{"compound": "SrYPt2P2", "space_group": "P-3m1", "system": "(11-20) surface, 8.2 Å film", "method": "DFT (LDA)", "density of states within about 0.2 eV of the Fermi level [states/eV per atom]": 0.640}
{"compound": "trigonal Co2GaGe2(0001) slab", "space_group": "P-3m1", "system": "film thickness 9.4 Å", "method": "rMS-RPBEl", "remark": "doubtful: it includes the strain energy of another functional's geometry", "surface energy [J/m2]": 1.18}
{"compound": "triclinic W2Mo2Co", "space_group": "P1", "method": "DFT (PBEsol)", "volume [Å³/atom]": 14.7}
{"compound": "trigonal Hf3S2SeTe3", "space_group": "P31m", "method": "r2SCAN+rVV10", "remark": "doubtful: it includes the strain energy of another functional's geometry", "formation energy [eV/atom]": -1.36}